Simulation summary

Q: What does LAK on r2SCAN geometries give for an O atom (bonded to 2 In, 1 Ga and 1 Zn; 3.86 Å from the defect) (the lower in coupling of 2 such) at interstitial H (charge +1; as a hydroxyl; nearest metals Ga at 2.3 Å, Ga at 2.4 Å, In at 2.6 Å, Ga at 3.0 Å and Ga at 3.0 Å) in amorphous InGaZnO4 (cooled at 3 K/ps) (remark: such values missed their lab check; a learned potential made the glass)?
A: The nuclear quadrupole coupling constant C_Q of ¹⁷O is -2.48 MHz.